According to r2SCAN meta-GGA, Sr$_3$IrGa (space group No. 59) has an elastic constant (C44) of 1.9 GPa, an elastic constant (C55) of 21.9 GPa and an elastic constant (C66) of 29.5 GPa.
According to r2SCAN meta-GGA, Hf2Fe9Al8 (space group R-3m) has an elastic constant (C11) of 301 GPa, an elastic constant (C12) of 69.5 GPa, an elastic constant (C13) of 26.6 GPa, an elastic constant (C33) of 285 GPa, an elastic constant (C44) of 66.2 GPa and an elastic constant (C14) of 1.5 GPa.
According to r2SCAN+rVV10, La$_4$AsN$_2$Te$_2$ (space group No. 12) has an elastic constant (C44) of 22.5 GPa, an elastic constant (C55) of 26.2 GPa, an elastic constant (C66) of 36.0 GPa, an elastic constant (C15) of -1.7 GPa, an elastic constant (C25) of -3.0 GPa and an elastic constant (C35) of 1.5 GPa.
According to r2SCAN+rVV10, barium hexafluoroantimonate (BaSb$_2$F$_{12}$) (space group No. 2) has an elastic constant (C45) of 3.0 GPa, an elastic constant (C46) of -2.1 GPa and an elastic constant (C56) of -1.8 GPa.
At the r2SCAN meta-GGA level, Ca2Pt3GaSi4 (space group P-4m2) shows an elastic constant (C11) of 178 GPa, an elastic constant (C12) of 70.7 GPa, an elastic constant (C13) of 111 GPa, an elastic constant (C33) of 199 GPa, an elastic constant (C44) of 39.0 GPa and an elastic constant (C66) of 26.6 GPa.
At the r2SCAN+rVV10 level, Sc5Sb4Te (space group Immm) shows an elastic constant (C44) of 31.1 GPa, an elastic constant (C55) of 71.7 GPa and an elastic constant (C66) of 31.2 GPa.
At the r2SCAN meta-GGA level, MgZn2-type TmRu$_2$ shows an elastic constant (C11) of 256 GPa, an elastic constant (C12) of 179 GPa, an elastic constant (C13) of 142 GPa, an elastic constant (C33) of 248 GPa and an elastic constant (C44) of 42.7 GPa.
According to r2SCAN meta-GGA, CaTiAs (space group P4/nmm) has an elastic constant (C11) of 134 GPa, an elastic constant (C12) of 60.0 GPa, an elastic constant (C13) of 32.7 GPa, an elastic constant (C33) of 107 GPa, an elastic constant (C44) of 50.3 GPa and an elastic constant (C66) of 75.5 GPa.